First-principles data

trigonal Cr2Zr2C3Si (space group P3m1, #156) / SevenNet-0 (machine-learned potential) / formation energy per atom: -0.38 eV/atom
orthorhombic TaSi (space group Cmmm, #65) / r²SCAN (remark: doubtful: it includes the strain energy of another functional's geometry) / formation energy per atom: -0.21 eV/atom
tetragonal TiVC2 (space group P4/mmm, #123) / PET-OMat-S (machine-learned potential) / formation energy per atom: -0.68 eV/atom
monoclinic Al4P3As (space group Pm, #6) / WC / formation energy per atom: -0.57 eV/atom
orthorhombic AlGaO3 (space group Pnma, #62) / PBEsol / formation energy per atom: -2.37 eV/atom
trigonal Sn3SSe5 (space group P3m1, #156) / PW91 (remark: doubtful: it includes the strain energy of another functional's geometry) / formation energy per atom: -0.34 eV/atom
orthorhombic PbCd2S3 (space group Cmmm, #65) / WC / formation energy per atom: -0.34 eV/atom
rhombohedral InGa2P3 (space group R3, #146) / PBEsol / formation energy per atom: -0.31 eV/atom
rhombohedral ScAlO3 (space group R3c, #161) / LDA / formation energy per atom: -3.63 eV/atom
rhombohedral MgSn4O5 (space group R3m, #160) / PBE / formation energy per atom: -1.23 eV/atom
trigonal Pb2GeSe3 (space group P-3m1, #164) / PBEsol / formation energy per atom: -0.42 eV/atom
orthorhombic Ga2B2N3Sb (space group Pmm2, #25) / LDA / formation energy per atom: 0.07 eV/atom
rhombohedral In4AlSb5 (space group R3m, #160) / LDA / formation energy per atom: -0.10 eV/atom
hexagonal Li2Pd (space group P6/mmm, #191) / PBE / formation energy per atom: -0.37 eV/atom
rhombohedral SnZnSe2 (space group R-3m, #166) / PET-OMat-S (machine-learned potential) / formation energy per atom: -0.40 eV/atom
orthorhombic AuInSnO4 (space group Pmc2_1, #26) / PBE / formation energy per atom: -1.05 eV/atom